We ran optB88-vdW//rev-vdW-DF2 on the reaction 103/5 CuAl(s) + Cu(hfac)(vtms)(g) → 12/5 Cu9Al4(s) + 2/3 Al2O3(s) + 23/12 Al4C3(s) + 2 AlF3(s) + SiC(s) + 13/4 CH4(g) (hfac: hexafluoroacetylacetonate, vtms: vinyltrimethylsilane, SiC5H12) (remark: this method missed its lab check, putting depositions too far uphill) and found that its reaction energy from total electronic energies is -27.76 eV, its ΔrG at 200 °C, pi = 1 bar for every gas is -28.33 eV, its ΔrG at 300 °C, pi = 1 bar for every gas is -28.38 eV and its ΔrG at 400 °C, pi = 1 bar for every gas is -28.45 eV.